Q: What does ωB97M-V//r2SCAN+rVV10 give for the reaction O-SiMe3* + Ta(NMe2)5 → O-Ta(NMe2)4* + SiMe3(NMe2) (inhibitor's displacement; following O-H* + SiMe3(NMe2) → O-SiMe3* + HNMe2; the grafted Si is bonded to one O of the surface) on silanol-terminated SiO2(101) in the α-cristobalite structure, αOH = 4.9 OH/nm² (single silanols only) (1.63 nm² slab cell) (remark: not checked against measurements; a lower path may exist; the saddle covers only part of the step)?
A: The activation barrier (from the adsorbed state) is 2.83 eV, the transition-state energy (relative to the separated reactants) is 1.77 eV, the reverse barrier (from the adsorbed products) is 2.60 eV and the overall barrier (largest rise from any state to a later one, desorption included) is 2.83 eV.

Q: What does HSE06 at r2SCAN's lattice give for the complex formed by a native O interstitial and a native O interstitial in o-HfO2 [Pca21] (q = -4, 3-coordinate O site, point group C1)?
A: The mean distance from O to 3 Hf neighbours (for the defect's O with the longer distance to its nearest Hf) is 2.059 Å and the mean distance from O to 2 Hf neighbours (for the defect's O with the shorter distance to its nearest Hf) is 2.044 Å.